Calculated properties

Task: estimate the r²SCAN result for an Al–Si defect pair (AlSi–SiC) in 4H-silicon carbide (4H, q = +1, Si site with 4 C at 1.88–1.89 Å and C site with 4 Si at 1.89 Å).
Answer: Bader charge of Si (one atom 1.2 Å from the defect's centre) -1.21 e, Bader charge of C (mean over 3 atoms 2.2 Å from the defect's centre) -2.70 e, Bader charge of Si (mean over 3 atoms 2.9 Å from the defect's centre) 2.49 e, Bader charge of C (mean over 5 atoms 3.5 Å from the defect's centre) -2.75 e, Bader charge of Si (mean over 3 atoms 3.5 Å from the defect's centre) 2.71 e and Bader charge of C (one atom 4.3 Å from the defect's centre) -2.69 e

Q: What does r²SCAN on r²SCAN+rVV10 geometries give for a Si atom (bonded to 4 O) of intact adsorbed Si(OEt)4 on bare GaAs(110) surface (adsorbed at an areal density of 0.74/nm²)?
A: The Bader charge of Si (ground state) is 3.20 e, the Bader charge of Si (with the core hole, counting its charge) is 3.38 e and the adsorbate's gain of Bader electrons with the core hole (which overstates the charge transfer) is 0.19.

Q: What does r²SCAN give for La on Hf's site next to a vacancy of O in HfSiO4 [I41/amd] (charge +1, atom: Si with 4 O at 1.60 to 1.75 Å, 2.5 Å from the defect)?
A: The Bader charge of Si (ground state) is 3.16 e and the change in the Bader charge of Si (from the perfect crystal) is -0.03 e.

Task: estimate the r²SCAN result for Si_i migration in hafnium carbide [Fm-3m, no. 225].
Answer: Bader charge of Si (in the lowest state) 2.43 e, magnetic moment of Si (in the lowest state) 0 μB, relaxation volume (in the lowest state) 17.2 Å³, shortest Si-C distance (in the lowest state) 1.89 Å and shortest Si-Hf distance (in the lowest state) 2.37 Å

Q: What does r²SCAN give for interstitial Si in Ta5N6 [P63/mcm]?
A: The Bader charge of Si is 3.04 e, the magnetic moment of Si is 0 μB, the relaxation volume is 2.5 Å³ and the shortest Si-N distance is 1.92 Å.

Task: estimate the r²SCAN result for Si on Zr's site in ZrB2 [P6/mmm].
Answer: Bader charge of Si 0.91 e, magnetic moment of Si 0 μB, relaxation volume -3.2 Å³ and shortest Si-B distance 2.29 Å

Q: What does r²SCAN give for amorphous Ta39Al14N47 with one added Si atom (largest-void insertion with ionic relaxation, mean of the per-site values) (remark: a learned potential made the glass)?
A: The Bader charge of Si (at rest) is 0.58 e, the Bader volume of Si (at rest) is 12.8 Å³, the magnetic moment of Si (at rest) is 0 μB and the distance from Si to its nearest atom (at rest) is 1.90 Å.

Task: estimate the r²SCAN on r²SCAN+rVV10 geometries result for a surface Si atom (bonded to 4 Ni and Si, and to Si of the adsorbate; 0.2 Å above the adsorbate-free surface's top heavy atom; one of 2 alike) beside intact adsorbed SiF2 on bare Pnma-NiSi(010) (shortest cell edge along b) (adsorbed at an areal density of 0.89/nm²) (remark: the thin slab distorts; the surface is metastable, as it has a lower form; at best metastable, as a reacted form is lower).
Answer: Bader charge of Si (ground state) 0.22 e and Bader charge of Si (with the core hole, counting its charge) -0.78 e

Task: estimate the r²SCAN on r²SCAN+rVV10 geometries result for a surface Si atom (bonded to F and 2 Si, and to C of the adsorbate; 1.4 Å below the adsorbate-free surface's top heavy atom; one of 2 alike) beside reacted CF2 (inserted into a surface Si-Si bond) on F-terminated Si(100)-(2×1) (one F per dimer atom) (adsorbed at an areal density of 0.85/nm²) (remark: other products may be lower).
Answer: Bader charge of Si (ground state) 1.40 e and Bader charge of Si (with the core hole, counting its charge) 0.43 e

Q: What does r²SCAN give for a Hf–vacancy defect pair (HfSi–VN) in β-silicon nitride [P6_3/m, no. 176] (charge -3, on the N site with 3 Si at 1.73 to 1.74 Å, atom: Si with 3 N at 1.82 to 1.84 Å, 1.6 Å from the defect) (remark: the vacancy's electrons may be shared out unevenly)?
A: The Bader charge of Si (ground state) is 1.66 e and the change in the Bader charge of Si (from the perfect crystal) is -1.42 e.

Q: What does r²SCAN on r²SCAN+rVV10 geometries give for a surface Si atom (bonded to H, Si and Ge, and to S of the adsorbate; 0.1 Å above the adsorbate-free surface's top heavy atom) beside adsorbed atomic S on H-terminated Si0.5Ge0.5(100)-(2×1) (one H per dimer atom) (adsorbed at an areal density of 0.82/nm²) (remark: one random arrangement of the alloy; a bond of the surface opens)?
A: The Bader charge of Si (ground state) is 1.40 e and the Bader charge of Si (with the core hole, counting its charge) is 0.21 e.

Task: estimate the r²SCAN result for a Si–Li defect pair (Si_Hf–Li_i) in monoclinic hafnium oxide [P2_1/c, no. 14] (charge -1, atom: Si with 3 O at 1.71 to 1.77 Å and 1 Li at 2.21 Å, part of the defect).
Answer: Bader charge of Si (ground state) 1.80 e

Q: What does r²SCAN give for Si on Al's site next to Si on Al's site in wurtzite AlN [P63mc] (charge 0, atom: Si with 4 N at 1.71 to 1.80 Å, part of the defect)?
A: The Bader charge of Si (ground state) is 3.02 e.

Q: What does r²SCAN on r²SCAN+rVV10 geometries give for a Si atom (bonded to 2 N and 2 C) of intact adsorbed SiMe2(NMe2)2 on bare InP(110) surface (adsorbed at an areal density of 0.68/nm²)?
A: The Bader charge of Si (ground state) is 2.93 e, the Bader charge of Si (with the core hole, counting its charge) is 2.37 e and the adsorbate's gain of Bader electrons with the core hole (which overstates the charge transfer) is 0.14.

Q: What does r²SCAN on r²SCAN+rVV10 geometries give for a Si atom (in Cl3Si; bonded to 3 Cl, and to C of the surface) of reacted SiCl4 (split into Cl3Si (on C) and Cl (on C)) on bare (100) face of diamond, reconstructed 2×1 with symmetric dimers (adsorbed at an areal density of 0.99/nm²) (remark: other products may be lower)?
A: The Bader charge of Si (ground state) is 2.81 e, the Bader charge of Si (with the core hole, counting its charge) is 2.01 e and the adsorbate's gain of Bader electrons with the core hole (which overstates the charge transfer) is 0.76.

Task: estimate the r²SCAN on r²SCAN+rVV10 geometries result for a Si atom (bonded to 3 H and N, and to O of the surface) of intact adsorbed SiH3(NMe2) on bare MgO(100) surface (adsorbed at an areal density of 0.71/nm²).
Answer: Bader charge of Si (ground state) 2.87 e, Bader charge of Si (with the core hole, counting its charge) 2.29 e and adsorbate's gain of Bader electrons with the core hole (which overstates the charge transfer) 0.29

Q: What does r²SCAN give for Si on B's site in HfB2 [P6/mmm]?
A: The Bader charge of Si is 0.77 e, the magnetic moment of Si is 0 μB, the relaxation volume is 8.7 Å³ and the shortest Si-B distance is 1.95 Å.

Q: What does r²SCAN on r²SCAN+rVV10 geometries give for a surface Si atom (bonded to 3 Co and 3 Si, and to Br of the adsorbate; 0.1 Å below the adsorbate-free surface's top heavy atom; one of 2 alike) beside reacted SiBr4 (split into Br2Si (on Co and Si) and 2 × Br (on Co and Si)) on clean CoSi2(111) surface with Si–Co–Si trilayer termination (adsorbed at an areal density of 0.91/nm²) (remark: other products may be lower)?
A: The Bader charge of Si (ground state) is 0.83 e, the Bader charge of Si (with the core hole, counting its charge) is -0.13 e and the range of the initial-state Si 2p3/2 shifts over the like atoms (highest less lowest) is 0.15 eV.

Task: estimate the r²SCAN on r²SCAN+rVV10 geometries result for a Si atom (bonded to 2 N and 2 C) of intact adsorbed SiMe2(NMe2)2 on α-cristobalite SiO2(101) with 4.9 F per nm² (coverage 0.61 per nm²).
Answer: Bader charge of Si (ground state) 2.90 e, Bader charge of Si (with the core hole, counting its charge) 2.30 e and adsorbate's gain of Bader electrons with the core hole (which overstates the charge transfer) 0.07

Task: estimate the r²SCAN on r²SCAN+rVV10 geometries result for a Si atom (bonded to 3 H, and to O of the surface) of intact adsorbed SiH4 on hydroxylated wurtzite ZnO(0001), with 5.6 bridging OH per nm² (coverage 0.92 per nm²) (remark: the slab has an unscreened polarization field; at best metastable, as a reacted form is lower; a bond of the surface opens).
Answer: Bader charge of Si (ground state) 2.75 e, Bader charge of Si (with the core hole, counting its charge) 2.01 e and adsorbate's gain of Bader electrons with the core hole (which overstates the charge transfer) 0.65

Task: estimate the r²SCAN on r²SCAN+rVV10 geometries result for a Si atom (bonded to O and 3 C) of intact adsorbed SiMe3(OH) on pristine copper (111) substrate (adsorbed at an areal density of 1.14/nm²).
Answer: Bader charge of Si (ground state) 2.89 e

Task: estimate the r²SCAN result for a Si-for-Ir substitution (SiIr) in IrAl [Pm-3m, no. 221].
Answer: Bader charge of Si -0.91 e, magnetic moment of Si 0 μB, relaxation volume 2.7 Å³, shortest Si-Al distance 2.61 Å and shortest Si-Ir distance 2.97 Å